Computed values

crystal  space group  case  method  result
CsRbSe2  Pmc21  -  r2SCAN+rVV10  atomic volume 35 Å³ per atom
ordered HgTe₀.₅S₀.₅  I-42d  -  r2SCAN+rVV10  elastic shear modulus 13 GPa; Young's modulus 36 GPa
TlGaI4  P21/c  (11-1) surface  r2SCAN+rVV10  surface energy γ 0.1 J m-2
Ga₈Pt₅Cs  P4/mmm  -  r2SCAN  atomic volume 21 Å³ per atom